Task: estimate the DFT (r2SCAN) result for the YPdAu2 (0 1 0) surface (Pmmn, no. 59) (outermost layer a half-occupied layer of Au, subsurface YPd).
Answer: outer atoms move out from slab middle (Au) -0.11 Å

Q: What does r2SCAN+rVV10 give for the C18H6Ca3O12 (0001) surface (R-3, no. 148) (outermost layer Ca, subsurface 3 O)?
A: The outer atoms move out from slab middle (Ca) is -1.67 Å.

Task: estimate the DFT (r2SCAN) result for the YRuSi (1 0 1) surface (Pnma, no. 62) (outermost layer Y, subsurface YSi).
Answer: outer atoms move out from slab middle (Y) -0.05 Å

Q: What does DFT (r2SCAN) give for the (010) surface of CsSbO2 (C2/c) (ending in Cs over Sb)?
A: The outer atoms move out from slab middle (Cs) is -0.07 Å.

Task: estimate the DFT (r2SCAN) result for the CsCl-type TiRu (1 0 0) surface (outermost layer a half-occupied layer of Ru, subsurface Ti).
Answer: outer atoms move out from slab middle (Ru) -0.27 Å

Task: estimate the DFT (r2SCAN) result for the EuRh2P2 (0 0 1) surface (I4/mmm, no. 139) (outermost layer a half-occupied layer of Eu, subsurface P).
Answer: outer atoms move out from slab middle (Eu) -0.01 Å

Task: estimate the r2SCAN+rVV10 result for the (10-1) surface of Sb2AsS2 (C2/m) (ending in S over Sb and As).
Answer: outer atoms move out from slab middle (S) 0.00 Å

Q: What does r2SCAN+rVV10 give for the Sr7Bi3O2 (1 0 1) surface (I4/mmm, no. 139) (outermost layer a half-occupied layer of Sr, subsurface SrO)?
A: The outer atoms move out from slab middle (Sr) is 0.39 Å.

Q: What does DFT (r2SCAN) give for the (10-10) surface of Sc3PdPt2In3 (P-62m) (ending in half a plane of ScPdIn over In)?
A: The outer atoms move out from slab middle (Sc) is -0.47 Å, the outer atoms move out from slab middle (Pd) is -0.19 Å and the outer atoms move out from slab middle (In) is 0.23 Å.

Q: What does DFT (r2SCAN) give for the (110) surface of CaCr2Al20 (Fd-3m) (ending in half a plane of CrAl over 2 Al)?
A: The outer atoms move out from slab middle (Al) is -0.29 Å and the outer atoms move out from slab middle (Cr) is 0.00 Å.

Q: What does DFT (r2SCAN) give for the Sc2ZrMoO8 (1 1 2) surface (Cmmm, no. 65) (outermost layer O, subsurface 3 O)?
A: The outer atoms move out from slab middle (O) is -0.09 Å.

Task: estimate the r2SCAN+U result for the TbCrTeO6 (10-10) surface (P-31c, no. 163) (outermost layer Cr (out of CrTe), subsurface a half-occupied layer of O, a half-occupied layer of O, Te (out of CrTe) and Tb2O4).
Answer: outer atoms move out from slab middle (Cr) -0.25 Å